Simulation summary

TiNbCu4 (No. 216), under biaxial strain of +3% in the (001) plane, other dimensions fixed by PBE => density of states within about 0.2 eV of the Fermi energy 1.783 states/eV per atom
Re2Se3Te (No. 156) by PBE => density of states within about 0.2 eV of the Fermi energy 0.797 states/eV per atom, degree of spin polarisation around E_F 16.68 %, maximum spin magnetic moment on a single atom 0.329 Bohr magnetons